DFT results

When θ-CuAl2 with W substituted on Cu sites at the (112)[1-10] symmetric tilt grain boundary (solute concentration at the boundary of 1 atom/0.83 nm²) is calculated with GGA-PBEsol (remark: not checked against measurements), the segregation energy from a substitutional site in bulk CuAl2 (negative if bound) (most stable site) is -0.85 eV.
When Ru on the Cu site at the CSL interface between Al-terminated θ-CuAl2(001) and O-terminated α-quartz SiO2(0001) (solute on an Cu site 2.2 Å from the interface, one per 1.08 nm², 3:5 cell match, 15° rotation, SiO2 strain 3.5% and -0.4%) is calculated with r²SCAN (remark: not checked against measurements; an idealized interface, with no sites tried inside the SiO2; the partner has distorted), the segregation energy from a substitutional site in bulk CuAl2 (negative if bound) is -0.58 eV.
We ran GGA-PBEsol on Cl substituting for Al at the coincidence interface of Al-terminated θ-CuAl2(001) with Ta-terminated WC-type TaN(0001) (one solute atom per 1.08 nm², matched at 3:15 surface cells, rotated by 15°, TaN strained by 0.1% and -3.7%) (remark: not checked against measurements; an idealized interface, with no sites tried inside the TaN; the solute relaxes over 1 Å off that site) and found that its segregation energy from a substitutional site in bulk CuAl2 (negative if bound) (most stable site) is -1.53 eV.
We ran r²SCAN on Mn substituting for Al at the coincidence interface of Al-terminated θ-CuAl2(001) with Ti(0001) (solute on the most compressed Al site, 1 solute per 1.08 nm², 3:15 surface-cell match, 15° rotation, Ti strained 0.1% and -3.6%) (remark: not checked against measurements; an idealized interface, with no sites tried inside the Ti; the partner has distorted; the host has moments that may be an artifact; the interface was relaxed in a higher electronic state) and found that its segregation energy from a substitutional site in bulk CuAl2 (negative if bound) is 0.18 eV.
We ran r²SCAN+rVV10 on Mg substituting for Al at the coincidence interface of Al-terminated θ-CuAl2(001) with two sheets of graphene (solute on the most compressed Al site, 1.08 nm² per solute atom, 3:20 surface-cell match, 15° rotation, graphene strain 3.5% and -0.4%) (remark: not checked against measurements; an idealized interface, with no sites tried inside the graphene) and found that its segregation energy from a substitutional site in bulk CuAl2 (negative if bound) is 0.12 eV.